Calculated properties

| Compound | Symmetry | Method | Orbital moment of the most magnetic atom in r2SCAN [μB] |
|---|---|---|---|
| TaFe₇C | Cmmm | r2SCAN with spin-orbit coupling in second variation | 0.057 |
| Fe₂CoSi | P4/nmm | r2SCAN with spin-orbit coupling in second variation | 0.035 |